Computed values

1. Cl at the interface of a Σ13 (510)[001] symmetric tilt bicrystal of fcc Cu, dopant on Cu site, 3.07 dopant atoms/nm²: r2SCAN min. Cl-Cu interatomic distance, d_min 2.32 Å, Cl solute Bader net charge -0.60 e, solute-induced expansion normal to the boundary (relative to the clean boundary) 0.27 Å